BEEF-vdW on rev-vdW-DF2 geometries gives an ordered monolayer of the carboxylic acid C9H18O2 (R-COOH → RCOO* + H*, R = octyl, H* on a surface anion) on bare β-Ga2O3(010) (4.37 molecules per nm², 3 per cell) (remark: not checked against measurements; the uncoated surface has a lower, rebuilt form) a reaction energy per molecule relative to the uncoated surface and gas-phase molecules (negative = favorable) of -2.53 eV.

DD-PBE0 on HSE06 geometries gives In on Hf's site next to N on O's site in monoclinic HfO2 (space group P21/c) (charge -1, spin 1/2, on the O site with 3 Hf at a mean 2.08 Å, about C1 symmetry, nucleus: In with 1 N at 2.11 Å and 5 O at 2.11 to 2.26 Å, part of the defect, 2.11 Å from the atom with the most spin) (remark: this charge is never the stable one; the isotropic part lacks core polarization) a Fermi contact hyperfine parameter a of ¹¹⁵In of -217 MHz and an anisotropic ¹¹⁵In hyperfine interaction constant b (A∥ = a + 2b) of 3.99 MHz.

harmonic transition-state theory on r2SCAN+rVV10//rev-vdW-DF2 gives the elementary step *RhCl(PF3)2 + *BH2 → *Rh(PF3)2 + *BH2Cl on the Rh(211) surface (remark: the same calculation in rev-vdW-DF2 missed its lab check on barriers; the barrier may be far too high, as the path may not begin at the reactant's lowest pose; the path may not begin at the reactant's pose; no saddle, as the path falls straight to the products; the slab's lower magnetic state isn't used) a log10 of the reverse rate constant in s⁻¹ at 300 °C, per site at unit coverages of 6.9.

HSE06 ΔSCF on r2SCAN geometries predicts that a Zn atom (with a share of the trapped electrons; neighbours O at 1.99, 2.01 and 2.09 Å; nearest metal Ga at 2.40 Å; 1.73 Å from the defect) at an O vacancy (charge 0; the missing O was bonded to 1 Ga and 3 Zn; nearest metals Ga at 1.4 Å, Zn at 1.7 Å, Zn at 2.0 Å, Zn at 2.3 Å and Zn at 3.4 Å) in non-crystalline Ga-Zn oxide of metal composition Ga:Zn = 1:5 (remark: not checked against measurements; a learned potential made the glass) has a Zn 2p XPS binding energy shift vs. the mean over Zn atoms in the defect-free film of -0.07 eV.

rev-vdW-DF2 gives the band of the antisymmetric Si-H stretch of SiH2 bonded to two Ge (one mode per cell) at the reacting site before the step SiH2* → SiH* + H* (bridging neighbouring atoms of two dimers in one row (Ge and Ge)) on otherwise clean Si(001)-2×1 (2.4 nm² cell) (remark: not checked against measurements) an IR intensity per cell with the field normal to the surface of 31 km/mol.

PBEsol ΔSCF on r2SCAN+rVV10 geometries predicts that a surface O atom (bonded to 3 In, and to In of the adsorbate; 0.4 Å below the adsorbate-free surface's top heavy atom) beside the adsorbed product of the step O-InMe2* + O3 → O-InMe(CH2-OOOH)* (earlier: InMe3 binds at O-H and loses Me as CH4) on hydroxylated (111) surface of bixbyite-type In2O3 with a bridging OH coverage of 3.4 nm⁻² (adsorbed at an areal density of 0.56/nm²) (remark: its lab check passed, but had no case like this; the product may have lower forms) has an O 1s core-level binding energy (CLBE, from the surface's pre-adsorption vacuum level, aligned to one measured peak) of 534.43 eV and an O 1s binding energy shift relative to the substrate peak of 0.37 eV.

PBEsol predicts that interstitial N at the Σ5 (210)[001] symmetric tilt grain boundary in fcc Cu (1 N per 0.14 nm² of GB, tension ⊥ GB, 0 K, fixed lateral cell, 30-site bicrystal, min. lateral size 3.6 Å, GB–GB distance 12 Å) (remark: not checked against measurements; the boundary with N gave way in part first, so it may depend much on the loading steps) has a segregation-induced change in ideal GB tensile strength relative to the clean GB of -17.5 %.

RPBE on rescaled rev-vdW-DF2 geometries predicts that N incorporated interstitially just under the mixed Ni–Si termination of NiSi(010) (axis convention b < a < c, 5.2 N atoms per nm² (3 per cell), most weakly bound atom in the most stable subsurface site at 2.15–4.3 Å, other atoms of the layer left on the surface) (remark: the same calculation in rev-vdW-DF2 missed its lab check on pure metals) has a ΔE relative to on-surface N of 2.59 eV.